First-principles data

[LAK with a full core hole on r2SCAN geometries] a-InGaZnO4 (cooling rate 270 K/ps), O atom (neighbours Ga at 1.86 Å (which has 5 O), Ga at 1.87 Å (3 O), Zn at 1.95 Å (5 O); 3.23 Å from the defect) at an O vacancy (charge 0; the missing O was bonded to 1 In, 2 Ga and 1 Zn; nearest metals Ga at 1.5 Å, Zn at 1.7 Å, Ga at 2.4 Å, In at 2.5 Å and In at 3.5 Å) (remark: such values missed their lab check; a learned potential made the glass): O K-edge onset energy relative to that of the same atom in the defect-free cell = -0.43 eV, O K-edge absorption centroid shift relative to the same atom without the defect = 0.07 eV
[HSE06 hybrid DFT] amorphous Al2O3 capped with amorphous ZrO2, Zr atom (bonded to 6 O at 1.98 to 2.23 Å; 2.8 Å from the defect's centre; 1.1 Å into the amorphous ZrO2 from the interface) at interstitial H (charge +1; at the interface) in a stack (remark: one small model of the interface): ground-state IAO charge of Zr = 1.65 e
[collision-limit rate theory on ωB97M-V//ωB97X-D3(BJ)] ligand redistribution TaI5(g) + BH3(g) → TaHI4(g) + BH2I(g) (remark: not checked against measurements; no saddle was found, and the real rate may be far lower; one step's saddle wasn't found in DFT): upper bound on log₁₀(k∞/k_coll) at 100 °C = -1.1, upper bound on log₁₀(k∞/k_coll) at 200 °C = -0.7, upper bound on log₁₀(k∞/k_coll) at 300 °C = -0.4, upper bound on log₁₀(k∞/k_coll) at 400 °C = -0.3
[HSE06 hybrid DFT] an adatom of Hf on free-standing monolayer InSe (remark: the same atoms are lower as another defect; such sites, shapes and spins missed their lab check): Bader charge on Hf (q = +1) = 1.70 e, total spin moment, charge state 0 = 0.0 μB, shortest Hf–Se interatomic distance at charge 0 = 2.41 Å, height of the Hf atom above the outermost atomic plane (q = 0) = 0.35 Å, Bader charge on Hf (q = 0) = 1.62 e
[HSE06 hybrid DFT] FeSi-type RuSi (space group P213), Cl on Si's site: distance between Cl and its nearest neighbor Ru in the +1 charge state = 2.24 Å, Cl dopant offset from the lattice site at q = +1 = 0.23 Å, distance between Cl and its nearest neighbor Ru in the 0 charge state = 2.24 Å, Cl dopant offset from the lattice site at q = 0 = 0.26 Å
[DFT (PBEsol)] single copper adatom on copper (111) with tantalum on a quarter of the top-layer lattice sites (remark: the same calculation in r2SCAN+rVV10 missed its lab check on metal adatoms; the added element's arrangement is assumed): adsorption energy referenced to the isolated gas-phase atom (negative if bound) = -3.275 eV
[LAK on r2SCAN geometries] amorphous In-Ga-Zn oxide (In:Ga:Zn = 4:2:3), O atom (bonded to 1 In and 2 Ga; 2.03 Å from the defect) at interstitial H (charge -1; as a hydroxyl; nearest metals Zn at 2.6 Å, In at 2.6 Å, In at 2.7 Å, Ga at 2.8 Å and Ga at 3.1 Å) (remark: such values missed their lab check; a learned potential made the glass; it may ionize in a larger cell; metals trap two of the electrons, and in HSE06 such forms are almost never as stable as charge +1): C_Q (e²qQ/h) of ¹⁷O = -4.15 MHz
[HSE06 at r2SCAN's lattice] beta-trisilicon tetranitride (space group #176), C-Hf pair (C(Si)–Hf(Si)), charge state -3, C1 symmetry (remark: the defect has a further local mode, which wasn't calculated): interatomic distance d_C–N from the defect C, averaged over 2 adjacent N atoms = 1.400 Å
[r2SCAN + transition-state theory with r2SCAN vibrations] Al adatom on the (111) surface of fcc Al, without surface reconstruction (remark: this method missed its lab check; the barrier is too low for transition-state theory): base-10 logarithm of the defect diffusion coefficient (cm²/s) at 300 °C = -3.3, log10 of the surface diffusivity δD_s in cm³/s at 100 °C = -23.6, log10 of the surface diffusivity δD_s in cm³/s at 300 °C = -18.8, log10 of the surface diffusivity δD_s in cm³/s at 400 °C = -17.5
[PBEsol on r2SCAN geometries] amorphous TiO2 with one added K atom, net charge +1, mean of the cells (remark: not checked against measurements; a learned potential made the glass; a lower path may be missing): Em (10 Å, from lowest-energy site) = 2.94 eV
[optB88-vdW//r2SCAN+rVV10] clean tungsten (110) surface, Mo(CO)6 adsorbed on a full inhibitor layer of N,N-dimethylaniline (bound by PhNMe2 → C8H10N* + ½ H2; 2.0 per nm²), less one molecule per cell,, supercell area of 1.48 nm² (remark: not checked against measurements; the adsorbed molecule has taken so much charge that it has all but reacted): energy change on adsorption of the intact molecule (negative if bound) = -4.51 eV
[r2SCAN+rVV10] a rearranged form of fluorinated β-Ga2O3(010), with terminal F and bridging F, after adsorbing 5.8 HF per nm², 1.37 nm² cell (remark: a rebuilt layer, which a real surface needn't reach): energy of the highest occupied electronic state in the slab's upper half, with the vacuum level at zero = -7.71 eV, E_LUMO − E_vac for the upper half of the slab = -4.34 eV
[RPBE] Ni occupying Si sites at the (011) twin plane in C54 TiSi2, areal solute density 0.88 atoms/nm², lattice parameters ordered a < b < c (remark: not checked against measurements): ΔE_seg, most stable site, referenced to the like site in bulk TiSi2 (negative for binding) = -0.49 eV
[DFT (PBEsol)] anatase TiO2 co-doped with 2 In and 2 Ta on Ti sites per 8 formula units, most stable ordering identified (P-1), optimized at zero stress, undistorted anatase axes labeled so that a ≤ b (remark: the same calculation in PBEsol on the r2SCAN+rVV10 structure missed its lab check): ε∞ along a = 5.49, electronic dielectric constant ε∞ along b = 5.33, optical dielectric constant along the c axis = 5.15
[r2SCAN ΔSCF] TiN(001)/amorphous ZrO2/TiN(001) with an excess of 5.2 O atoms nm⁻², N atom (bonded to 5 Ti at 1.98 to 2.44 Å; 2.7 Å from the defect's centre; in the electrode's outer plane) at interstitial O (1.9 Å into the amorphous ZrO2 from the electrode's outer plane) in a stack (remark: atoms' shifts narrowly missed their lab check; one small model of the interface; includes a wider rearrangement of the stack): N 1s BE (vs. EF, calibrated to one measured line) = 396.06 eV, ΔEB(N 1s) relative to the electrode-interior average without the defect = -1.22 eV
[r2SCAN+rVV10] fluorinated monoclinic HfO2(-111), with 18.3 F per nm², ligand transfer F* + AlCl(CH3)2 → CH3* + AlFCl(CH3), which hands CH3 to a top Hf atom (originally bonded to 5 F and 3 O), 1.31 nm² cell (remark: the starting site has a lower form; the surface is metastable, as it has a lower form): ΔZPE of adsorption before reaction = 0.06 eV
[HSE06 hybrid DFT] amorphous indium yttrium oxide with In:Y = 5:1 (remark: a learned potential made the glass; not checked against measurements): atomic contribution of In to the valence-band edge state = 6 %, atomic contribution of Y to the valence-band edge state = 1 %, atomic contribution of O to the valence-band edge state = 93 %
[PBEsol (partly with r2SCAN force constants) + T-matrix and Boltzmann transport] 4H-carborundum, Fe replacing C (Fe(C)), 4H, Fe_C(k), q = +2, 2 unpaired spins, relaxed off-center, no phonon–carrier scattering, n_def = 1×10²⁰ cm⁻³ (remark: the same calculation in r2SCAN missed its lab check on dopants that give free carriers; the defect's scattering is probably a little low; leaves out scattering by the defect's spin or reorientation; from a small supercell, whose images affect the defect strongly; rough, as it relaxed to another structure than r2SCAN's; that move may be an artifact of one k-point; sensitive to a small gap between the defect's levels): mean phonon relaxation rate due to defect scattering at 2 THz = 2.2 ns⁻¹, mean phonon relaxation rate due to defect scattering at 3 THz = 64 ns⁻¹, mean phonon relaxation rate due to defect scattering at 4 THz = 120 ns⁻¹, mean phonon relaxation rate due to defect scattering at 6 THz = 240 ns⁻¹, mean phonon relaxation rate due to defect scattering at 8 THz = 210 ns⁻¹, mean phonon relaxation rate due to defect scattering at 12 THz = 190 ns⁻¹
[ωB97M-V//ωB97X-D3(BJ)] gaseous NbBr2, name: niobium dibromide (remark: the doublet is spin-contaminated, so the true gap may differ much): electronic spin-state splitting E_doublet − E_quartet = 0.51 eV
[ωB97M-V//ωB97X-D3(BJ)] SiBr3⁺ + SiBr3 + 2e⁻ channel in electron ionization of gaseous Si2Br6, parent molecule: hexabromodisilane (remark: not checked against measurements): thermochemical threshold Eth(0 K) = 10.72 eV
[transition-state theory on ωB97M-V//r2SCAN+rVV10] methylated amorphous SiO2 (a model of SiOCH), with 2.8 Si-CH3 and 1.4 OH per nm², (tert-butylimido)tris(dimethylamido)tantalum adsorbed, 1.45 nm² cell (remark: not checked against measurements; one patch of a glass that a learned potential made; the slab may have a lower form): Ea(molecular desorption, 250 °C) in the Arrhenius rate law = 1.09 eV, base-10 logarithm of the rate constant for desorption of the intact molecule in s⁻¹ at 150 °C = 9.0, base-10 logarithm of the rate constant for desorption of the intact molecule in s⁻¹ at 250 °C = 11.5
[PBE0-D3(BJ)//ωB97X-D3(BJ)] the gas-phase dissociative electron attachment e⁻ + YCl2(OiPr) → YCl(OiPr)⁻ + Cl (remark: not checked against measurements): thermochemical threshold Eth(0 K) = 4.22 eV
[r2SCAN + T-matrix and Boltzmann transport] α-aluminium oxide, interstitial H (H(i)), defects of charge +1 at 1 × 10²⁰ cm⁻³, no scattering by free electrons or holes (remark: this method missed its lab check on dopants that give free carriers; the defect's scattering is probably a little low): mean inverse phonon lifetime at 2 THz from defect-induced force-constant changes alone = 0.16 ns⁻¹, mean inverse phonon lifetime at 3 THz from defect-induced force-constant changes alone = 0.91 ns⁻¹, mean inverse phonon lifetime at 4 THz from defect-induced force-constant changes alone = 3.5 ns⁻¹, mean inverse phonon lifetime at 6 THz from defect-induced force-constant changes alone = 36 ns⁻¹, mean inverse phonon lifetime at 8 THz from defect-induced force-constant changes alone = 56 ns⁻¹, mean inverse phonon lifetime at 12 THz from defect-induced force-constant changes alone = 90 ns⁻¹
[r2SCAN-D4//PBE0-D3(BJ)] the gas-phase reaction W(OtBu)6 + H2O → W(OH)(OtBu)5 + tBuOH (remark: not checked against measurements): ΔH(298 K) of reaction = -5.3 kJ mol⁻¹
[r2SCAN+rVV10//PBE0-D3(BJ)] the gas-phase reaction Al2(CH3CH2CH2CH2)2(CH3)4 → 2 Al(CH3CH2CH2CH2)(CH3)2 (remark: not checked against measurements): ΔHd at 298 K (dissociation) = 91.6 kJ mol⁻¹
[B2GP-PLYP-D3(BJ)//ωB97X-D3(BJ)] gaseous Ru(OAc)2⁺, quartet, cation of: bis(acetato)ruthenium: electronic spin-state splitting E_doublet − E_quartet = 0.35 eV
[HSE06 + Boltzmann transport with a constant relaxation time] CaPdSn (space group #62), crystal structure from r2SCAN, cell edges b, a, c in order of increasing length (remark: the same calculation in r2SCAN missed its lab check on Hall coefficients for a constant mean free path): ordinary Hall coefficient R0 at 295 K in a weak field parallel to a (negative for electron-like carriers) = 2.66 ×10⁻¹⁰ m³/C, low-field ordinary Hall constant at 295 K for a field applied along the b direction (positive if hole-like) = -2.39 ×10⁻¹⁰ m³/C, initial slope dρ_H/dB of the ordinary Hall resistivity at 295 K for B ∥ c (negative if electron-like) = -2.40 ×10⁻¹⁰ m³/C, orientation-averaged normal Hall coefficient at 295 K (low field, negative for n-type conduction) = -0.712 ×10⁻¹⁰ m³/C
[r2SCAN meta-GGA] rhenium solute at the Σ5 (310)[001] coincidence-site-lattice symmetric tilt boundary in bcc molybdenum, solute replacing Mo at 1.2 Å from the GB plane, coverage of 1 atom per 0.78 nm² (remark: this method missed its lab check): impurity segregation energy with respect to the substitutional position in bulk Mo (negative = attractive) = -0.16 eV
[HISS] single F-for-O substitution in an amorphous oxide with cation composition In:Ga:Zn = 2:1:3, O site with Ga–O = 1.87 Å and Zn–O = 1.97, 2.02, 2.20 Å before defect formation (remark: a learned potential made the glass; not checked against measurements; one site in one model): O vacancy filling energy relative to ½F2 (q = 0 empty, q = +1 filled, EF at the CBM, negative if exothermic) = -5.20 eV, O vacancy filling energy relative to ½F2 (q = +2 empty, q = +1 filled, EF at the CBM, negative if exothermic) = -4.78 eV
[r2SCAN-D4//ωB97X-D3(BJ)] the gas-phase ligand exchange Rh(CH2CHCH2)3 + BCl3 → Rh(CH2CHCH2)2Cl + BCl2CH2CHCH2 (remark: not checked against measurements): H(TS) − ΣH(isolated starting reactants) at 298 K for step 1 of 2 on the singlet path = -5.2 kJ mol⁻¹
[PBE0-D3(BJ)//ωB97X-D3(BJ)] post-reactive complex for SiCl3(CH2CH2CH3) + Si(OSiH3)3 → SiCl2(CH2CH2CH3) + SiCl(OSiH3)3 (gas phase), doublet; second reactant: a molecular model of an E′ centre, which is a threefold Si with an unpaired electron; surface modeled: silica (remark: not checked against measurements): enthalpy at 298 K with respect to the infinitely separated reactants = -58.1 kJ mol⁻¹
[r2SCAN+rVV10] bare Co(0001), reaction [C5H7O2]* + Hf(NMe2)4 → NMe2* + [C5H7O2]Hf(NMe2)3* (Hf(NMe2)4 = tetrakis(dimethylamido)hafnium) at a full inhibitor layer of acetylacetone (enol) (bound by Hacac → C5H7O2* + ½ H2; 2.7 per nm²), 1.47 nm² cell (remark: an unconfirmed saddle): Bader net atomic charge of the reacting Co at the saddle point = 0.32 e, Bader net atomic charge of the reacting O at the saddle point = -1.28 e, Bader net atomic charge of the reacting Hf at the saddle point = 2.45 e, Bader net atomic charge of the reacting N at the saddle point = -1.13 e